Task: estimate the r2SCAN+rVV10 result for δ-GaSe (space group P63mc).
Answer: formation energy -0.68 eV atom⁻¹
In experiments on GaSe (phase not stated), the formation enthalpy is -38 kcal/mol (298 K).

Task: estimate the r2SCAN result for CsInSb4 (space group C2).
Answer: volume 42.2 Å^3/atom

Task: estimate the r2SCAN result for TiVO3 (space group R3c).
Answer: magnetization M 0.00 μB per atom

Task: estimate the Boltzmann equation in r2SCAN result for Hf2(BO4)(PO4) (space group I-4m2) (temperature: 300).
Answer: orientation-averaged phonon thermal conductivity at 300 K from r²SCAN Boltzmann transport calculations 18.29 W/mK, smallest principal value of the lattice thermal conductivity tensor at 300 K calculated with the r²SCAN functional 17.0 W/mK, ratio of maximum to minimum directional lattice thermal conductivity at 300 K from the Boltzmann transport equation with the r2SCAN functional 1.23, mean relative phonon linewidth at 300 K (BTE, r2SCAN) 1.05 % and off-diagonal share of the lattice thermal conductivity at 300 K from r2SCAN Boltzmann transport 2.08 %

Q: What does r2SCAN, of the electrons alone, at long wavelengths give for AlB3O6 (space group P63/m)?
A: The birefringence magnitude is 0.128 and the RI is 1.564.

Q: What does r2SCAN give for LiZrCoSi (space group F-43m)?
A: The bulk modulus K is 150 GPa.

Q: What does r2SCAN+U give for NiCr2GeO6 (space group R3)?
A: The maximum on-site magnetic moment is 2.42 μB, the μ_0M is 0.00 T and the energy of the lowest non-ferromagnetic order relative to the ferromagnetic state is -54 meV per magnetic atom.

Q: What does r2SCAN give for Ba3MoN4(110) (space group P-42_1c) (remark: perhaps lowered by a distortion)?
A: The surface energy is 0.56 J m-2.